Computed values

[LDA] Y6Ga2N [Fm-3m]: theoretical band gap = 0.0 eV
[HSE06] Al₄InAs₄Sb [I4̄m2], +2.4% biaxial (001) strain at constant perpendicular cell length: theoretical band gap = 1.5 eV